r2SCAN+U predicts that BaNiF4 (#15) has a maximum on-site magnetic moment of 1.73 μ_B, a net magnetization of 0.00 T and a lowest energy among non-FM spin configurations, referenced to FM of -13 meV per magnetic atom. As measured, BaNiF4 (Cmc21) has an ordered moment of 2 μB (for Ni, approximate, moments along b).